{"compound": "rock-salt YS", "space_group": "Fm-3m", "method": "PBEsol", "formation energy per atom [eV atom⁻¹]": -2.2}
{"compound": "Cd2ZnTe3", "space_group": "P3m1, No. 156", "system": "P3m1 configuration, 17% heteroatomic pairs", "method": "MACE-MPA-0 (machine-learned potential)", "formation energy per atom [eV atom⁻¹]": -0.5}
{"compound": "In3Ga5N8", "space_group": "Pm, No. 6", "method": "PW91", "formation energy per atom [eV atom⁻¹]": -0.4}
{"compound": "In2PAs", "space_group": "Pmn21", "method": "r2SCAN", "formation energy per atom [eV atom⁻¹]": -0.4}
{"compound": "Hf2TaSe6", "space_group": "P-3m1, No. 164", "method": "vdW-DF", "formation energy per atom [eV atom⁻¹]": -1.2}
{"compound": "ZnAl2S4", "space_group": "I-4, No. 82", "method": "PBE+D3", "formation energy per atom [eV atom⁻¹]": -1.2}
{"compound": "NaAgO", "space_group": "I4/mmm, No. 139", "system": "initial structure: I4/mmm", "method": "SevenNet-l3i5 (machine-learned potential)", "formation energy per atom [eV atom⁻¹]": -0.8}
{"compound": "CdSn2MgO4", "space_group": "P4mm, No. 99", "method": "SevenNet-l3i5 (machine-learned potential)", "remark": "doubtful: it includes the strain energy of another functional's geometry", "formation energy per atom [eV atom⁻¹]": -1.3}
{"compound": "Pb3Si4Ge7", "space_group": "Cm, No. 8", "method": "revTPSS", "remark": "doubtful: it includes the strain energy of another functional's geometry", "formation energy per atom [eV atom⁻¹]": 0.2}
{"compound": "Y2Sc3N5", "space_group": "C2/m, No. 12", "method": "PBEsol", "formation energy per atom [eV atom⁻¹]": -2.0}
{"compound": "InS", "space_group": "R3m, No. 160", "method": "PBE+D3(BJ)", "remark": "doubtful: the reference from which the result counts may be unsound", "formation energy per atom [eV atom⁻¹]": -0.6, "measured": "InS (Pnnm): formation enthalpy = -0.7157 eV/atom (298.15 K)"}
{"compound": "PbSi2CGe2", "space_group": "P3m1, No. 156", "method": "PET-OMAD-S (machine-learned potential)", "formation energy per atom [eV atom⁻¹]": 0.3}
{"compound": "Sr6SnGeO2", "space_group": "Pmma, No. 51", "system": "Pmma configuration, 33% heteroatomic pairs", "method": "optB88-vdW", "remark": "doubtful: it includes the strain energy of another functional's geometry", "formation energy per atom [eV atom⁻¹]": -1.8}
{"compound": "AuCu2AsS4", "space_group": "P-42m", "method": "LDA", "remark": "doubtful: it includes the strain energy of another functional's geometry", "formation energy per atom [eV atom⁻¹]": -0.2}
{"compound": "Mg2TlAl", "space_group": "F-43m, No. 216", "method": "rSCAN", "formation energy per atom [eV atom⁻¹]": 0.2}
{"compound": "Ti4SSe6Te", "space_group": "P3m1, No. 156", "method": "rev-vdW-DF2", "formation energy per atom [eV atom⁻¹]": -1.1}